rutile SnO2 [P4_2/mnm], Sn-site K
functional: DD-RSH-CAM
nearest-neighbour K–O distance, charge state 0: 2.25 Å
K displacement from the ideal lattice site, charge state 0: 0.34 Å